Simulation summary

HSE06 predicts that P(Si)–v(C) in zinc blende SiC (3C polytype, charge +2, spin 1/2, about C3v symmetry, nucleus: C with 1 P at 1.82 Å and 3 Si at 1.91 Å, 1.82 Å from the atom with the most spin, mean of 3 alike) has a principal ¹³C hyperfine value (smallest in size) of 10.2 MHz, a principal ¹³C hyperfine value (middle in size) of 10.4 MHz, a principal ¹³C hyperfine value (largest in size) of 27.0 MHz and a core-polarization part of the isotropic ¹³C hyperfine coupling of -5.34 MHz. HSE06 gives As on C's site next to Be on C's site in C (Fd-3m) (charge 0, spin 1/2, about C3v symmetry, nucleus: C with 4 C at 1.53 to 1.54 Å, 4.91 Å from the atom with the most spin, mean of 3 alike) a principal ¹³C hyperfine value (smallest in size) of 11.6 MHz, a principal ¹³C hyperfine value (middle in size) of 11.8 MHz, a principal ¹³C hyperfine value (largest in size) of 18.3 MHz and a core-polarization part of the isotropic ¹³C hyperfine coupling of -1.82 MHz.